Computed values

formula & case & method & remark & result \\
\hline
OH-terminated amorphous HfO$_2$ (6.7 OH nm⁻²) & reaction [C4H9S]* + LaCp3 → C5H5* + [C4H9S]La(C5H5)2* (LaCp3 = tris(cyclopentadienyl)lanthanum) at a full inhibitor layer of butanethiol (bound by BuSH + OH* → C4H9S* + H2O; 3.3 per nm²), in-plane cell area 1.19 nm², pressure of the gas 10 Pa & transition-state theory on r²SCAN+rVV10 & not checked against measurements; an unconfirmed saddle; in the adsorbed product the ligand only bridges to the surface; one patch of a glass that a learned potential made; with estimated vibrations & log10(k$_{rev}$/s⁻¹) at 250 °C 7.3 \\
clean Cu(111) surface & reaction C8H20NSi* → CH2* + C7H18NSi* at a full inhibitor layer of butyl(dimethylamino)dimethylsilane (bound by SiMe2(nBu)(NMe2) → SiC8H20N* + ½ H2; 1.3 per nm²), 1.48 nm² supercell & transition-state theory on r²SCAN+rVV10 & this method missed its lab check on layers' densities and losses; an unconfirmed saddle; other bonds change too; the products may lie far above their lowest places; the saddle may be that of another motion; with estimated vibrations & log10(k$_{rev}$/s⁻¹) at 250 °C 8.3 \\
AlN(0001), with NH2 on three in four of the top Al atoms and NH3 on the rest, carrying the product of N-H* + Ru(cymene)(chd) → N-Ru(cymene)(chd·H)* & reaction Ru(cymene)(chd·H)* + H2 → Ru(chd·H)(H2)* + cymene (with the co-reactant's H-H bond parted), in-plane cell area 1.00 nm², pressure of the gas 10 Pa & transition-state theory on r²SCAN+rVV10 & not checked against measurements; a lower path may exist; crowded by its periodic images; the ligand could probably leave far faster unaided; the polar slab has an unscreened field; the precursor's own reaction is doubtful; the reference surface relaxed to a lower form & log10(k$_{rev}$/s⁻¹) at 250 °C 2.9; log10 of the probability of reaction per gas-surface collision at 250 °C -1.5 \\
clean Mo(110) surface & reaction MoF6 → MoF4* + F* + F* at a full inhibitor layer of acetylacetone (enol) (bound by Hacac → C5H7O2* + ½ H2; 3.3 per nm²), in-plane cell area 1.54 nm², pressure of the gas 10 Pa & transition-state theory on rev-vdW-DF2//r²SCAN+rVV10 & not checked against measurements; each molecule is taken to wait as the bound ion; the inhibitors move aside, over an unknown barrier; with estimated vibrations & log10(k$_{rev}$/s⁻¹) at 400 °C 9.7 \\
clean Ru(0001) surface & reaction C8H18O3P* + H2O → OctPO3H2 + OH* at a full inhibitor layer of octylphosphonic acid (bound by OctPO3H2 → PC8H18O3* + ½ H2; 5.7 per nm²), in-plane cell area 1.57 nm², pressure of the gas 10 Pa & transition-state theory on optB88-vdW//r²SCAN+rVV10 & r2SCAN+rVV10 missed its lab check on layers' densities and losses; a higher saddle may lie on the way; other bonds change too & log10(k$_{rev}$/s⁻¹) at 250 °C 12.1; log10 of the probability of reaction per gas-surface collision at 250 °C -25.8 \\
bare W(110) & reaction [C4H10O3Si]H* + HfCp(NMe2)3 → [C4H10O3Si]Hf(C5H5)(NMe2)2* + HNMe2 (HfCp(NMe2)3 = (cyclopentadienyl)tris(dimethylamido)hafnium) at a full inhibitor layer of butyltrihydroxysilane (bound by Si(nBu)(OH)3 → SiC4H11O3* + ½ H2; 5.4 per nm²), less one molecule per cell,, 1.48 nm² cell, gas at 10 Pa & transition-state theory on r²SCAN+rVV10 & not checked against measurements; a product has no bond to the surface, and might desorb; an unconfirmed saddle; the reference layer relaxed to a lower form; with estimated vibrations & log10(k$_{rev}$/s⁻¹) at 250 °C 6.1 \\
Si(100)-2×1:Cl, with a single Cl on every dimer atom & reaction Cl* + HfCp(NMe2)3 → NMe2* + Hf(C5H5)Cl(NMe2)2 (HfCp(NMe2)3 = (cyclopentadienyl)tris(dimethylamido)hafnium), in-plane cell area 1.18 nm², pressure of the gas 10 Pa & transition-state theory on optB88-vdW//r²SCAN+rVV10 & r2SCAN+rVV10 missed its lab check on sticking probabilities; a lower path may exist & log10(k$_{rev}$/s⁻¹) at 250 °C -6.3; log10 of the probability of reaction per gas-surface collision at 250 °C -13.0 \\
clean (001) surface of C54-TiSi$_2$ & reaction C6H9* + H2 → hexyne + H* at a full inhibitor layer of 3-hexyne (bound by hexyne → C6H9* + H*; 2.6 per nm²), in-plane cell area 1.57 nm², pressure of the gas 10 Pa & transition-state theory on rev-vdW-DF2//r²SCAN+rVV10 & r2SCAN+rVV10 missed its lab check on layers' densities and losses; other bonds change too; the slab has a lower form & log10(k$_{rev}$/s⁻¹) at 250 °C 5.9; activation energy from the local Arrhenius slope for gaseous product desorption at 250 °C 1.92 eV; log10 k in s⁻¹ for the product desorption step at 250 °C 1.6 \\
clean Pt(111) surface & reaction MoCl5 → MoCl4* + Cl* at a full inhibitor layer of pyridine (bound by pyridine → C5H4N* + ½ H2; 4.2 per nm²), in-plane cell area 1.67 nm², pressure of the gas 10 Pa & transition-state theory on optB88-vdW//r²SCAN+rVV10 & not checked against measurements; a product has no bond to the surface, and might desorb; each molecule is taken to wait as the bound ion; with estimated vibrations & log10(k$_{rev}$/s⁻¹) at 400 °C 9.9 \\
amorphous Si3N4 with 4.3 NH2 and 4.3 NH per nm² & reaction N-H* + Ir(MeCp)(chd) → N-Ir(chd)* + MeCpH (Ir(MeCp)(chd) = (1,3-cyclohexadiene)(methylcyclopentadienyl)iridium), 1.16 nm² cell, gas at 10 Pa & transition-state theory on ωB97M-V//r²SCAN+rVV10 & r2SCAN+rVV10 missed its lab check on sticking probabilities; a higher saddle may lie on the way; includes a surface proton's move; its edge-sharing tetrahedra may be unusually reactive; one patch of a glass that a learned potential made; the slab has a lower form & log10(k$_{rev}$/s⁻¹) at 250 °C 6.5 \\
hydroxylated monoclinic ZrO2(-111), with 4.5 bridging OH per nm² & reaction O-H* + Mo(cht)(CO)3 → O-Mo(CO)3(cht·H)* (Mo(cht)(CO)3 = tricarbonyl(cycloheptatriene)molybdenum), 1.33 nm² cell, gas at 10 Pa & transition-state theory on optB88-vdW//r²SCAN+rVV10 & r2SCAN+rVV10 missed its lab check on sticking probabilities; a lower, reacted state exists & log10(k$_{rev}$/s⁻¹) at 250 °C 10.3 \\
pristine (100) surface of TiN & reaction Co(CO)3(NO) → O* + C3CoNO3* at a full inhibitor layer of butanethiol (bound by BuSH → C4H9S* + ½ H2; 5.6 per nm²), in-plane cell area 1.78 nm², pressure of the gas 10 Pa & transition-state theory on optB88-vdW//r²SCAN+rVV10 & not checked against measurements; a higher saddle may lie on the way; an unconfirmed saddle; the inhibitors move aside, over an unknown barrier; the reference layer relaxed to a lower form; with estimated vibrations & log10(k$_{rev}$/s⁻¹) at 250 °C -1.4; log10 of the probability of reaction per gas-surface collision at 250 °C -28.3 \\
distorted bare cubic TaN(100) surface & reaction Hf(NMe2)4 → C8H23HfN4* + H* (by C-H scission, on the surface's metal atoms; Hf(NMe2)4 = tetrakis(dimethylamido)hafnium), in-plane cell area 1.54 nm², pressure of the gas 10 Pa & transition-state theory on r²SCAN+rVV10 & this method missed its lab check on sticking probabilities; a structure isn't fully relaxed; the ideal slab's distortion is peculiar to this cell & log10(k$_{rev}$/s⁻¹) at 250 °C 0.7; log10 of the probability of reaction per gas-surface collision at 250 °C 0.0 \\
OH-terminated amorphous Ta$_2$O$_5$ (4.7 OH nm⁻²) & reaction [C2H5O]* + MoCl5 → Cl* + [C2H5O]MoCl4 at a full inhibitor layer of ethanol (bound by EtOH + OH* → C2H5O* + H2O; 4.7 per nm²), less one molecule per cell,, in-plane cell area 1.27 nm², pressure of the gas 10 Pa & transition-state theory on optB88-vdW//r²SCAN+rVV10 & not checked against measurements; from a constrained structure, not a true saddle; in the adsorbed product the ligand only bridges to the surface; one patch of a glass that a learned potential made; the slab has a lower form; the top may be a constrained point on the way into the layer; with estimated vibrations & log10(k$_{rev}$/s⁻¹) at 400 °C 4.3 \\
hydroxylated h-La$_2$O$_3$(0001) with 10.0 OH nm⁻² & reaction O-H* + Hf(NMe2)4 → O-Hf(NMe2)3* + HNMe2 (Hf(NMe2)4 = tetrakis(dimethylamido)hafnium), in-plane cell area 1.20 nm², pressure of the gas 10 Pa & transition-state theory on HSE06-D3(BJ)//r²SCAN+rVV10 & r2SCAN+rVV10 missed its lab check on sticking probabilities; a lower path may exist; other bonds change too; the slab has a lower form; the surface has many forms, and lower ones may exist & log10(k$_{rev}$/s⁻¹) at 250 °C 7.9; log10 of the probability of reaction per gas-surface collision at 250 °C 0.0 \\
bare W-terminated (0001) surface of WC & reaction RuCp2 → C10H9Ru* + H* (by C-H scission; RuCp2 = bis(cyclopentadienyl)ruthenium), in-plane cell area 0.88 nm², pressure of the gas 10 Pa & transition-state theory on r²SCAN+rVV10 & this method missed its lab check on sticking probabilities; a lower, reacted state exists; the saddle may be that of another motion & log10(k$_{rev}$/s⁻¹) at 250 °C -2.8; log10 of the probability of reaction per gas-surface collision at 250 °C 0.0 \\